formula & symmetry & case & method & calculated electronic band gap [eV] \\
\hline
Hg3I3P & Pm & cell parameters taken from Hg3AsI3 & HSE06 & 1.3 \\